Simulation summary

[SevenNet-0 (machine-learned potential)] Li2TaNbO6 (R-3): elastic constant C44 = 93.68 GPa, Poisson's ratio (Hill average) = 0.235, longitudinal speed of sound in a polycrystal = 6.361 km/s, transverse speed of sound in a polycrystal = 3.744 km/s, elastic Debye temperature = 555.4 K
[GGA-PBEsol] (100)-oriented HfSnS4 surface (P21), film thickness 6.2 Å: electron affinity = 5.13 eV
[WC] corundum-type V2O3 (R-3c) (remark: doubtful): density of states within about 0.2 eV of the Fermi level = 0.317 states/eV per atom, spin polarisation near the Fermi level = 40.17 %
[r²SCAN] Au5CuSn6 (P-3m1), neutral Au vacancy (site 3 of 3), 36-atom cell: mean outward shift of the defect site's first shell of neighbours = -0.116 Å, largest shift of a host atom = 0.150 Å
[rVV10] Ga4TeSe2S (Cm): volume = 26.3 Å³ per atom
[GGA-PBE] Zr4WC5 (R-3m), neutral missing C atom (v_C) (site 2 of 3), supercell of 30 atoms: mean outward shift of the defect site's first shell of neighbours = 0.095 Å, largest shift of a host atom = 0.095 Å
[GGA-PBE] Al (Fm-3m): Poisson's ratio (Hill average) = 0.345, longitudinal speed of sound in a polycrystal = 6.445 km/s, transverse speed of sound in a polycrystal = 3.134 km/s, elastic Debye temperature = 411.6 K; vs expt.: Poisson's ratio 0.334, longitudinal speed of sound 6320 m/s (acoustic wave velocities), transverse speed of sound 3.04 km/s (approximate), Debye temperature 420 K (approximate value)
[r²SCAN] SnGe (F-43m), (110) surface, 11.0 Å film, hydrogen-capped: ionization energy = 4.61 eV
[GGA-PBEsol] Cs2ReCl6 (Fm-3m), Ga substituting for Re, 1 in 4: substitution energy = -1.37 eV
[GGA-PBEsol] BaSi (Cmcm), (100) surface, 12.3 Å film: density of states within about 0.2 eV of the Fermi level = 0.674 states/eV per atom
[r²SCAN] In4GaAs2Sb3 (Cm), neutral In vacancy (site 4 of 4), 30-atom cell: mean outward shift of the defect site's first shell of neighbours = -0.441 Å, largest shift of a host atom = 0.586 Å
[GGA-PBE] TiHfCN (P4/mmm): formation energy = -1.37 eV per atom
[GGA-PBE] TiRuSi, (001) film, about 7 Å thick (on the ordered crystal's own axes), with C for the outermost Si: mean distance to the nearest neighbour = 2.187 Å, height between the outermost atoms = 5.561 Å, distance from a replaced site to the nearest atom of the rest of the film = 2.005 Å
[GGA-PBEsol] Cu2ZnSnS4 (I-42m), Bi substituting for Sn, 1 in 4: substitution energy = 1.14 eV
[GGA-PBEsol] (11-20)-oriented CdHgBe2S4 surface (P3m1), film thickness 5.6 Å: computed band gap = 2.05 eV
[GGA-PBEsol] (001)-oriented AgCu2Sn surface (Cmcm), film thickness 4.4 Å: density of states within about 0.2 eV of the Fermi level = 0.514 states/eV per atom
[MACE-MPA-0 (machine-learned potential)] HfVO4 (Pmc21): bulk modulus = 112 GPa
[PBE+D3(BJ)] MoReS4 (Cm), free-standing 2D crystal, 1 monolayer: mean distance to the nearest neighbour = 2.390 Å, height between the outermost atoms = 3.312 Å, lattice constant a = 3.096 Å, lattice constant b = 5.484 Å
[GGA-PBE] (11-20)-oriented Al2SbP surface (R3m), film thickness 8.2 Å: ionization energy = 4.98 eV
[GGA-PBEsol] BaSrHfZrO6 (P4/mmm), In-for-Zr substitution (In_Zr), 1 in every 4 substituted (remark: doubtful: the moment doesn't fit the electron count, so bands are partly filled on this k-mesh): computed widest gap near the Fermi level = 3.360 eV, computed gap between filled and empty levels = 0.000 eV
[DFT-LDA] (11-20)-oriented SrAgAs surface (P63/mmc), film thickness 8.9 Å: electron affinity = 3.68 eV
[GGA-PBEsol] CoNiAl (P3m1), neutral missing Al atom (v_Al), supercell of 27 atoms (remark: doubtful): net spin moment of the cell = 11.19 μB
[GGA-PBE] ScInN2 (R-3m), neutral missing In atom (v_In), +2% biaxial strain in the (0001) plane (cubic {111}), 28-atom supercell: mean outward shift of the defect site's first shell of neighbours = 0.148 Å, largest shift of a host atom = 0.150 Å
[PBEsol+D3] (10-10)-oriented wurtzite InAs surface (P63mc), film thickness 3.7 Å: ionization energy = 4.97 eV; vs expt.: InAs (F-43m): ionisation energy 5.42 eV